DFT results

Within transition-state theory on HSE06-D3(BJ)//r2SCAN+rVV10 (no better than guessing on published processes), the initial uptake of (ethylcyclopentadienyl)(pyrrolyl)ruthenium with no inhibitor on Cu2O(100) at a bridging OH coverage of 5.6 nm⁻² (a proxy for the native oxide on Cu) versus amorphous SiO2 at a surface OH coverage of 4.1 nm⁻² (at 10 Pa precursor) (remark: r2SCAN+rVV10 missed its lab check on sticking probabilities; first steps on ideal surfaces, not a film's selectivity; one patch of a glass that a learned potential made; the limits are for a further step that takes 1 s or no time; the slab has a lower form; this approach missed its lab check on selectivity; uptake on SiO2 is rough; uptake on oxidised Cu may be too high) is found to have a log₁₀ of uptake rate on oxidized Cu over SiO2 (lower limit, 150 °C) of -10.1, a log₁₀ of uptake rate on oxidized Cu over SiO2 (lower limit, 250 °C) of -9.2, an upper estimate of the log10 relative uptake rate, surface-oxidized Cu versus SiO2, at 150 °C of 6.2 and an upper estimate of the log10 relative uptake rate, surface-oxidized Cu versus SiO2, at 250 °C of -4.1.